At the r²SCAN level, Y$_2$Ni intermetallic (space group Pnma, No. 62) shows a formation energy of -0.2 eV per atom.
According to r²SCAN, MgBe$_2$As$_2$ (magnesium beryllium arsenide) (space group P-3m1, No. 164) has a lattice thermal conductivity along a at 300 K by the Boltzmann equation in r2SCAN of 13.44 W/(m K), a lattice thermal conductivity along b at 300 K by the Boltzmann equation in r2SCAN of 13.44 W/(m K), a lattice thermal conductivity along c at 300 K by the Boltzmann equation in r2SCAN of 8.27 W/(m K), a free path beyond which half of the heat is carried at 300 K by the Boltzmann equation in r2SCAN of 23.4 nm, a mean lattice thermal conductivity with one isotope of each element at 300 K by the Boltzmann equation in r2SCAN of 11.84 W/(m K) and a share of the heat-carrying phonons' scattering that is by four-phonon collisions at 300 K by the Boltzmann equation in r2SCAN of 13.9 %.
At the AMSET without the carriers' screening of phonons (r2SCAN's bands fitted to HSE06's, with spin-orbit coupling) level, MgCdZn2Te4 (space group I-42m) shows a mobility of holes at 900 K by AMSET of 14 cm²/(V s), a peak power factor with holes at 900 K by AMSET of 14.8 μW/(cm K²), a Seebeck coefficient with 10¹⁹ holes per cm³ at 900 K by AMSET of 442 μV/K, a peak figure of merit with holes at 900 K for an assumed lattice of 0.80, a mobility of holes at 900 K by AMSET along the second-best axis of 14 cm²/(V s) and a rate at which polar phonons scatter holes in the pure crystal at 900 K of 172.4 per ps.
At the r2SCAN+rVV10 level, NbRhP (space group Pnma) shows a shear modulus of 94 GPa and a Young's modulus of 250 GPa.
At the Meep, on r2SCAN level, InZr$_3$N$_2$ (indium zirconium nitride) (space group P6$_3$/mmc, No. 194) (gap: HSE06) shows a mask's difference in best focus between two pitches of 5.6 nm and a contrast of the mask's dense lines of 97.0 %.
According to r²SCAN, YV3Co3Sn6 (space group P6mm) has a volume of 18 Å³ per atom.
According to r²SCAN, Ti$_4$CdC$_3$ (titanium cadmium carbide) (space group P6$_3$/mmc, No. 194) has a net magnetic moment of 0.0 μB per atom.
According to r²SCAN, LiCu$_2$Ga$_4$ intermetallic (space group P4/mmm, No. 123) has a density of 6.72 g/cm³, an energy above competing phases of 28 meV/atom, a cohesive energy of 3.13 eV/atom and a states at Fermi level of 0.23 per eV per atom.
According to Boltzmann equation in r2SCAN+U, Li5Cu6(P2O7)4 (space group P-1) (remark: without scattering by electrons or spins; metallic, and in good metals electrons carry most of the heat; the lattice part leaves out scattering by electrons, so may be too high) has a ratio of the best direction's lattice thermal conductivity to the worst's at 300 K by the Boltzmann equation in r2SCAN+U of 1.66, a lattice thermal conductivity in its worst direction at 300 K by the Boltzmann equation in r2SCAN+U of 1.04 W/(m K) and a mean lattice thermal conductivity in r2SCAN+U at 300 K of 1.49 W/(m K).
At the r²SCAN level, Ca2IrO4 (space group P-62m) shows a density of 6.65 g/cm³, an energy above competing phases of 44 meV/atom, a cohesive energy of 5.48 eV/atom and a states at Fermi level of 0.18 per eV per atom.
According to r²SCAN, Ce4 Ge5 Si2 (space group P2/m, No. 10) (remark: the magnetic order is undecided) has a net magnetic moment of 0.0 μB per atom.
According to r2SCAN, with HSE06's ε∞, Gd2 In1 O7 Sb1 (space group Imma, No. 74) has a highest vibration at Γ, with the longitudinal shift of 783 cm⁻¹ and a width of negative permittivity between 770 and 1250 cm⁻¹ of 0 cm⁻¹.